tetragonal lutetium pyrogermanate, neutral vacancy on the Ge sublattice, Ge-rich conditions by DFT (r2SCAN) -> change in total magnetization 0.0 μB
HgCd3S4 [P-43m], Cd vacancy, in the growth that favours it most by r²SCAN+rVV10 with HSE06 band edges (remark: further charges may be stable) -> formation energy in the +4 charge state with the Fermi level at the valence band maximum 0.71 eV, formation energy in the +2 charge state with the Fermi level at the valence band maximum 1.05 eV, formation energy in the 0 charge state with the Fermi level at the valence band maximum 2.08 eV, formation energy in the -2 charge state with the Fermi level at the valence band maximum 3.83 eV